Task: estimate the r2SCAN+rVV10 result for O₂ adsorbed on InP(100)-(2×2), ending in P dimers with one H each (molecular adsorption, coverage 0.72 nm⁻²) (remark: a bond of the surface opens).
Answer: minimum O-In distance between adsorbate O and surface In 2.24 Å, minimum O-P distance between adsorbate O and surface P 1.66 Å and largest adsorption-induced change in O-O bond length 0.300 Å